Calculated properties

GGA-PBEsol gives NaTlCdTe2 (space group C2/m) a hole mass (harmonic mean over directions) of 0.644 m_e, a shear modulus (Hill average) of 9.90 GPa, a Young's modulus (Hill average) of 25.96 GPa, a Poisson's ratio (Hill average) of 0.311 and a longitudinal speed of sound in a polycrystal of 2.424 km/s.
optB88-vdW gives VW2 (space group I4/mmm) a volume of 15.2 Å³ per atom.